First-principles data

compound & symmetry & system & functional & remark & result \\
\hline
amorphous Si3N4 surface with 4.3 NH2 nm⁻² and 4.3 NH nm⁻² & - & reaction Ru(dmbd)(CO)3 → Ru(dmbd)(CO)2* + CO (Ru(dmbd)(CO)3 = tricarbonyl(2,3-dimethylbutadiene)ruthenium) at a full inhibitor layer of acetic acid (bound by AcOH + NH2* → C2H3O2* + NH3; 4.3 per nm²), less one molecule per cell,, 1.16 nm² cell & r2SCAN+rVV10 & an unconfirmed saddle; one patch of a glass that a learned potential made; the slab has a lower form & transition-state Bader charge of the reacting N atom -1.93 e; transition-state Bader charge of the reacting Ru atom 0.85 e; transition-state Bader charge of the reacting C atom 1.06 e \\
RuCp2 adsorbed on amorphous InGaZnO4 with 6.9 OH per nm² & - & coverage 0.86 per nm², intact & RPBE-D3//r2SCAN+rVV10 & not checked against measurements; one small patch, and a learned potential made the glass; the surface is metastable, as it has a lower form & adsorption energy (negative if bound) -0.93 eV \\
wz-GaN with a cation-site B concentration of 4.17% & - & stress-free, one quasi-random Ga46B2N48 cell, lowest unconstrained path found for polarization reversal in 48 formula units & r2SCAN+rVV10 & not checked against measurements & polarisation switching barrier 114.8 meV per formula unit \\
electron-attachment-induced fragmentation of vapor-phase RuI2(CO)3 into RuI(CO)3⁻ and neutral I & - & - & B2GP-PLYP-D3(BJ)//ωB97X-D3(BJ) & not checked against measurements & thermodynamic energy threshold E_thr at 0 K -1.11 eV \\
alpha-beryllia & - & interstitial H, charge +1, C3v symmetry & PBEsol at r2SCAN's lattice & - & H–O bond length at the defect 0.973 Å; H...O separation between the hydrogen of the defect and the closest acceptor it points towards 2.126 Å \\
methylated amorphous SiO2 (a model of SiOCH), with 2.8 Si-CH3 and 1.4 OH per nm² & - & hydridodimethylaluminium adsorbed, 1.45 nm² cell & transition-state theory on ωB97M-V//r2SCAN+rVV10 & not checked against measurements; one patch of a glass that a learned potential made; the slab may have a lower form & molecular desorption activation energy from the local Arrhenius slope at 250 °C 0.99 eV; lg(k_des/s⁻¹), molecular desorption, T = 150 °C 5.8; lg(k_des/s⁻¹), molecular desorption, T = 250 °C 8.1; lg(k_des/s⁻¹), molecular desorption, T = 350 °C 9.6; lg(k_des/s⁻¹), molecular desorption, T = 450 °C 10.7 \\
C + Sn system (two neutral atoms in free space) & - & lowest electronic state found, relative to the separate atoms & scalar-relativistic ωB97M-V & not checked against measurements & energy relative to the separated atoms at R = 1.6 Å 0.043 eV; energy relative to the separated atoms at R = 1.8 Å -2.426 eV \\
monoclinic (P21/c) ZrO2 with Lu on 6.25% of the cation sites and Nb on 6.25% of the cation sites & - & stress-free, one quasi-random Zr28Lu2Nb2O64 cell & r2SCAN & not checked against measurements & calculated band-gap energy (counting any defect levels) 3.5 eV \\
the gas-phase reaction Al(EtCp)(CH3)2 → Al(CH3)2 + EtCp & - & - & rev-vdW-DF2//PBE0-D3(BJ) & not checked against measurements & ΔrH(298 K) 302.0 kJ mol⁻¹ \\
Si(100)-(2×1), with one H on each dimer atom & - & etch step (*Ge)2(*GeH)SiH + HCl(g) → (*Ge)2SiHCl + *GeH2 (HCl breaking the Si-Ge dimer bond; Ge in place of three of the site's Si neighbours), 1.18 nm² cell & r2SCAN+rVV10 & - & bond distance of the new Si–Cl bond in the final state 2.07 Å; bond distance of the new Ge–H bond in the final state 1.52 Å \\
Al2O3 (amorphous, 7.2 surface F per nm²) & - & surface Al atom (bonded to F and 4 O, and to P of the adsorbate; 1.8 Å below the adsorbate-free surface's top heavy atom) beside intact adsorbed PH3, coverage 0.90 per nm² & PBEsol ΔSCF on r2SCAN+rVV10 geometries & its lab check passed, but had no case like this; one small patch, and a learned potential made the glass; the surface is metastable, as it has a lower form & Al 2p3/2 CLS relative to the substrate component 0.49 eV \\
wurtzite AlN with Zn on 8.33% of the cation sites and Si on 8.33% of the cation sites & - & (0001) film at +2% biaxial strain, one quasi-random Al40Zn4Si4N48 cell, uniform polarization reversal through the layered hexagonal structure & r2SCAN+rVV10 & this method missed its lab check; real films switch at far lower fields & intrinsic coercive field from the maximum slope of the switching path, forward 31.1 MV/cm; Ec (intrinsic, max. path slope, backward) 31.8 MV/cm \\
Ge4Se3S & P-1 & interstitial Al, an ordered alloy & r2SCAN+rVV10 & - & r_min(Al–S), charge state q = +3 2.24 Å; r_min(Al–S), charge state q = +1 2.25 Å \\
amorphous GaZnO_x (Ga/Zn = 5/1) & - & O atom (bonded to 3 Ga at 1.91 to 2.00 Å), defect-free, quenched sample 1 & HSE06 on r2SCAN geometries & such values missed their lab check; a learned potential made the glass & NQCC C_Q for ¹⁷O 3.33 MHz \\
gas-phase reaction AlEt3 + HF → AlEt2F + C2H6 & - & - & ωB97M-V//PBE0-D3(BJ) & not checked against measurements; the reactants first form a complex; the barrier from the reactants' complex may be much higher & one-step barrier height in enthalpy at 298 K with respect to the free reactants -28.3 kJ mol⁻¹; GTS − ΣG(separated reactants) at 298 K and 1 bar, one step 13 kJ mol⁻¹; GTS − ΣG(separated reactants) at 500 K and 1 bar, one step 41 kJ mol⁻¹; GTS − ΣG(separated reactants) at 700 K and 1 bar, one step 69 kJ mol⁻¹ \\
cubic BAs & F-43m & P on B's site & DD-RSH-CAM & - & transition level ε(2+/1+) measured from the VBM 0.90 eV; transition level ε(2+/1+) measured down from the CBM 0.89 eV; transition level ε(1+/0) measured from the VBM 1.29 eV; transition level ε(1+/0) measured down from the CBM 0.50 eV \\
wet-etch step in which aqueous HF2⁻ breaks the Ge-Sn bond of the GeSn cluster model GeH3-SnH3 & - & 3 further explicit waters, etchant at 1 mol/L, direct path with no adduct & ωB97M-V/C-PCM//B3LYP-D4 & this method missed its lab check & free energy of activation ΔG_act (25 °C, max. rise from reactants or any prior minimum) 125.0 kJ mol⁻¹; log10 of the per-bond transition state theory rate in s⁻¹ at 25 °C in 1 M etchant -9.1 \\
gas-phase reaction Sn(tBu)(NMe2)3 + H2O → Sn(tBu)(NMe2)2(OH) + HNMe2 & - & - & ωB97M-V//PBE0-D3(BJ) & not checked against measurements & ΔH_rxn at 298 K -31.1 kJ mol⁻¹; ΔG (298 K, 1 bar) -42 kJ mol⁻¹; ΔG (500 K, 1 bar) -50 kJ mol⁻¹; ΔG (700 K, 1 bar) -58 kJ mol⁻¹ \\
single Au atom on freestanding 1T-PtSe2 monolayer with two Se vacancies at nearest sites on opposite faces & - & where it lands, in a periodic sheet of 46 atoms & r2SCAN+rVV10 & - & HOMO energy relative to the vacuum level on the atom's side -5.07 eV; lowest unoccupied level relative to vacuum on the atom side -4.55 eV \\
tetragonal copper dialuminide & I4/mcm, tetragonal & F bound to the Al vacancy, F next to 2 Al, including the vacancy's formation, F taken from F2 gas, removed Al referred to the pure element & r2SCAN+rVV10 on rescaled r2SCAN geometries & not checked against measurements & heat of solution without zero-point correction -2.49 eV; dissolution energy with r2SCAN zero-point correction -2.47 eV \\
S + Ca system (two neutral atoms in free space) & - & lowest electronic state found & scalar-relativistic r2SCAN & - & highest occupied molecular orbital (HOMO) energy at r = 1.6 Å -3.21 eV; highest occupied molecular orbital (HOMO) energy at r = 1.8 Å -3.89 eV; highest occupied molecular orbital (HOMO) energy at r = 2 Å -4.28 eV \\
amorphous InGaO_x (In/Ga = 1/1) & - & Ga atom (neighbours O at 1.80, 1.85 and 1.86 Å; nearest metal In at 2.95 Å; 1.65 Å from the defect) with the most spin in its sphere at an O vacancy (charge +1; the missing O was bonded to 2 In and 1 Ga; nearest metals Ga at 1.7 Å, In at 1.9 Å, In at 2.7 Å, Ga at 3.1 Å and Ga at 3.2 Å) & HSE06 on r2SCAN geometries & not checked against measurements; a learned potential made the glass; this method's Ga and In couplings were 30 to 70% too small in two measured radicals; the isotropic part lacks core polarization; this form is never the stable one in HSE06 & ⁶⁹Ga isotropic hyperfine coupling constant 1328 MHz; gallium-69 principal hyperfine value of least magnitude 1262 MHz; ⁶⁹Ga hyperfine tensor eigenvalue of second-largest magnitude 1265 MHz; largest-magnitude principal value of the ⁶⁹Ga hyperfine tensor 1456 MHz \\
electron-attachment-induced fragmentation of vapor-phase CHFClBr into CFClBr⁻ and neutral H & - & - & ωB97M-V//ωB97X-D3(BJ) & not checked against measurements & thermodynamic energy threshold E_thr at 0 K 1.91 eV \\
gaseous Mo(CO)(N2) & - & name: carbonyl(dinitrogen)molybdenum & PBE0-D3(BJ)//ωB97X-D3(BJ) & a ground state's spin is unsure & E(triplet) − E(quintet) 0.21 eV \\